When a sodium-on-hafnium substitution (NaHf) in tetragonal HfTiN$_2$ (P4/mmm, #123) (1/8 substitution) is calculated with MACE-MPA-0 (machine-learned potential), the substitution energy is 2.61 eV.
When cubic Ti$_4$CN$_3$ (Pm-3m, #221) is calculated with LDA, the density of states within about 0.4 eV of the Fermi level is 0.360 states/eV per atom.
Experimentally, MoN (phase not stated) has a work function of 5.33 eV (capacitor top electrode material). We ran GGA-PBEsol on the (11-20) surface of WC-type MoN (P-6m2) (8.5 Å film) and found that its work function is 4.40 eV.
We ran GGA-PBE on the (010) surface of Mo3Al (Immm) (6.6 Å film) and found that its mean distance to the nearest neighbour is 2.647 Å, its distance between the film's outermost nuclei is 4.447 Å and its shortest distance between two atoms is 2.598 Å.
We ran MACE-MPA-0 (machine-learned potential) on triclinic Mo$_2$CrWB$_{16}$ (P-1, #2) and found that its volume is 8.4 Å³/atom.
We ran PBE+D3(BJ) on a (110) slab of zinc blende SnGe (8.6-Å-thick slab passivated with hydrogen) and found that its calculated smallest direct gap is 0.813 eV.
We ran rSCAN on a tungsten-on-titanium substitution (WTi) in cubic Ti$_2$MnCo (Fm-3m, #225) (1/16 substitution) (remark: doubtful) and found that its net spin moment of the cell is 2.969 μB.
We ran r²SCAN on a neutral vacant magnesium site (VMg) in B2 MgLu (supercell of 32 atoms) and found that its density of states within about 0.4 eV of the Fermi level is 0.889 states/eV per atom.